First-principles data

Formula & Space group & System & Functional & Remark & Result \\
\hline
β-silicon nitride & - & P incorporated on the Si sublattice, charge -3, P relaxed off the site, like an interstitial beside a vacancy, no free-carrier scattering, averaged over directions & HSE06 (partly with r²SCAN force constants) + T-matrix and Boltzmann transport & the same calculation in r2SCAN missed its lab check on dopants that give free carriers; the defect's scattering is probably a little low; may not be converged in the phonon mesh; this method makes the pure crystal's conductivity far too high; a defect's relative effect may be much too large & threshold defect concentration (10% decrease in lattice thermal conductivity κ$_{lat}$, 300 K) 3.7e+18 per cm³; threshold defect concentration (50% decrease in lattice thermal conductivity κ$_{lat}$, 300 K) 5.5e+19 per cm³ \\
Ru(CO)$_5$(a) → Ru(CO)$_4$(a) + CO(a) on oxygen-precovered ruthenium (0001) at 10.1 O nm⁻² & - & 1.59 nm² cell & harmonic transition-state theory on rev-vdW-DF2 & this method missed its lab check on clean surfaces' barriers; may be too fast, as any rise to the separated fragments isn't counted & log10 γ (reaction probability per gas-phase collision with the surface, no blocking by the layer, 300 °C) 0.0 \\
bilayer of α-In2Se3-type Al2Te3 (fourfold side down) on α-In2Se3-type Al2Te3 (fourfold side up) sliding from AcBbA BaAcB to AcBbA CbBaC stacking & - & sites lettered from the bottom, anions in capitals & DFT-LDA & not checked against measurements & lattice constant a (taken from the isolated layer and kept fixed) 4.035 Å; peak interlayer shear stress (out of AcBbA CbBaC stacking) 339 MPa \\
bare θ-TaN(0001), ending in Ta & - & ordered monolayer of the thiol C6H6S (R-SH → RS* + ½ H2, R = phenyl), 4.48 molecules per nm², 2 per cell & optB88-vdW on rev-vdW-DF2 geometries & not checked against measurements; noisy by about 0.05 eV & φ (uncoated substrate) 5.26 eV \\
aqueous oxidation of the Si-Sb bond of SiH2(OH)-SbH2 (a cluster model of antimony-doped silicon) by H2O2 with F⁻ & - & 3 further explicit waters, etchant at 1 mol/L, its parts already together, multistep oxidation & PBE0-D3(BJ)/SMD//B3LYP-D4 & this method missed its lab check; a structure keeps a stray imaginary mode & ΔG$_{RC}$ relative to isolated reactants (T = 25 °C) 3.5 kJ/mol \\
alpha-quartz silica & P3$_2$21 & S-Hf pair (S$_{O}$–Hf$_{Si}$), charge +3, spin 1/2, about C1 symmetry, nucleus: O with 2 Si at 1.59 to 1.64 Å, 3.89 Å from the atom with the most spin & HSE & - & ¹⁷O A-tensor eigenvalue of smallest magnitude -2.40 MHz; oxygen-17 hyperfine interaction tensor eigenvalue with the middle absolute value -2.50 MHz; ¹⁷O HFC principal value A$_{ii}$ (greatest in magnitude) -4.58 MHz; core spin-polarisation contribution to A$_{iso}$(¹⁷O) 0.38 MHz \\
AlN(0001), with three F for every four top Al atoms & - & intact adsorbed BCl3, coverage 1.00 per nm² & r²SCAN on r²SCAN+rVV10 geometries & the slab has an unscreened polarization field; a bond of the surface opens & ΔE$_{vac}$ (adsorbate-covered minus adsorbate-free surface) 0.74 eV \\
an extra O atom in amorphous Ru50Ti50 & - & mean over cells, most stable site half filled in equilibrium with ideal triplet O2 gas & PBEsol on rescaled r²SCAN geometries & not checked against measurements; a learned potential made the glass & log10 of the gas pressure in bar at 25 °C -134.9; log10 of the gas pressure in bar at 100 °C -105.9; log10 of the gas pressure in bar at 400 °C -54.6 \\
bare (100) face of TiN & - & Zr atom (in C6H18N3Zr; bonded to 3 N, and to N of the surface) of the adsorbed product of the step Zr(NMe2)4 → Zr(NMe2)3* + NMe2*, coverage 0.86 per nm² & r²SCAN+rVV10 & the program warned about the relaxation's electronic state; the product may have lower forms & minimum Zr–N bond length 2.05 Å; max. Zr-N bond distance 2.17 Å; Zr(adsorbate)-N(surface) bond distance 2.12 Å; height relative to the topmost heavy atom of the surface before adsorption 2.2 Å \\
4H-silicon carbide & - & H-Cl pair (H$_{i}$–Cl$_{C}$), on the quasi-cubic site of C, net spin 1 μB at charge +1 and 0 μB at charge 0, in a metastable form at charge 0 & HSE & depends on the cell's size; from an extrapolated curve; such barriers missed their lab check, and real ones can be far lower & classical barrier to hole trapping by the defect in charge state 0, from configuration-coordinate curves 2.35 eV \\
rocksalt magnesium oxide & - & Rh incorporated on the Mg sublattice, charge +2, spin 1/2, about D4h symmetry, nucleus: Rh with 6 O at 1.99 to 2.04 Å, part of the defect and with the most spin & HSE & transition-metal guests' couplings missed their lab check; the orbital term is left out, and may be large & isotropic ¹⁰³Rh hyperfine coupling a 43.3 MHz; anisotropic ¹⁰³Rh hyperfine constant b (A∥ = a + 2b) 25.1 MHz \\
amorphous In-Zn-O with In:Zn = 1:2 & - & O atom (bonded to 2 In and 2 Zn at 1.93 to 2.23 Å) (the lower in coupling of 2 such), defect-free, quenched sample 7 & r²SCAN with semicore states & such values missed their lab check; a learned potential made the glass & ¹⁷O quadrupolar coupling constant C_Q -2.80 MHz \\
gas-phase dissociative electron attachment e⁻ + Nb(O)H(OiPr)2 → Nb(O)H(OiPr)⁻ + OiPr & - & - & r²SCAN-D4//ωB97X-D3(BJ) & not checked against measurements; a ground state's spin is unsure & thermochemical threshold at 0 K 3.74 eV \\
Zr & P63/mmc & dissolved La & PBEsol on r²SCAN geometries & the same calculation in r2SCAN missed its lab check on differences between solutes & equilibrium activation energy for diffusion by the vacancy mechanism, relative to its most stable site 2.51 eV \\
rearranged amorphous Al$_2$O$_3$ with F & - & recoil ejection of AlF from the surface, kick along the outward normal to the group AlF as a whole with ligands that it shared with its neighbours, which has 3 Al-O and 1 F-Al bonds to the surface and whose Al lies 2.74 Å below the highest atom, 1.11 nm² cell at 0 K, one trajectory after a recoil of 20.1 eV, the departing fragment being the kicked atoms with any ligands that hung on them, less any that have broken away & r²SCAN molecular dynamics & a learned potential made the glass & magnetic moment within the departing fragment's atomic spheres at 5.92 fs 0.00 μ_B; magnetic moment within the departing fragment's atomic spheres at 12.05 fs 0.00 μ_B; magnetic moment within the departing fragment's atomic spheres at 18.43 fs 0.00 μ_B; magnetic moment within the departing fragment's atomic spheres at 24.96 fs 0.00 μ_B; magnetic moment within the departing fragment's atomic spheres at 33.74 fs 0.00 μ_B; magnetic moment within the departing fragment's atomic spheres at 43.86 fs 0.00 μ_B \\
amorphous Ta$_2$O$_5$ surface with OH at an areal density of 4.7 nm⁻² & - & surface O atom (bonded to 2 Ta; 2.0 Å below the adsorbate-free surface's top heavy atom) beside the adsorbed product of the step O-H* + O-AlMe2* → (O)2AlMe* + CH4 (earlier: AlMe3 monomer binds at O-H and loses Me as CH4), coverage 0.79 per nm² & PBEsol ΔSCF on r²SCAN+rVV10 geometries & its lab check passed, but had no case like this; one small patch, and a learned potential made the glass; the surface is metastable, as it has a lower form; the product may have lower forms & O 1s BE (vs. E$_{vac}$ of the adsorbate-free surface, one-point calibration to experiment) 535.01 eV; E$_B$(O 1s) − E$_B$(substrate O 1s) -0.33 eV \\